DFT results

HfTiGe₂Si₂ (space group C2), -1.2% biaxial strain in the (001) plane by WC -> electronic DOS in a window of about ±0.2 eV centered on the Fermi energy 0.335 states/eV per atom
ScTaPd₆ (space group P4/mmm), -3% uniaxial strain along [110] by DFT (PBEsol) -> calculated band-gap energy 0.00 eV